When an ordered Mg0.5Zn0.5O(110) slab [P4/mmm] (6.4 Å thick layer) is calculated with revPBE, the surface energy is 0.82 J/m2.
We ran SevenNet-l3i5 (machine-learned potential) on a Mg2Sn2As3(11-20) slab [R3m] (10.1 Å thick layer) and found that its surface energy is 0.30 J/m2.